DFT results

Task: estimate the r2SCAN+rVV10 result for ordered In0.5Ga0.5Sb2 (Cmc21).
Answer: calculated band gap 0.34 eV

Q: What does DFT-r2SCAN give for LaYb2N3 (P21/m) (remark: the magnetic order is undecided)?
A: The largest atomic moment is 0.84 μB, the magnetisation is 0.00 T, the size of the spin polarisation at Fermi level is 0.00 % and the lead of parallel spins over the best other order is -7 meV per magnetic atom.

Task: estimate the r2SCAN+D4 result for LiGa3GeBiSb (P3m1).
Answer: density 6.02 g/cm³, energy above competing phases 20 meV/atom and states at Fermi level 0.01 per eV per atom

Q: What does DFT-r2SCAN give for ThCo2 (I41/amd)?
A: The formation energy is -0.08 eV per atom.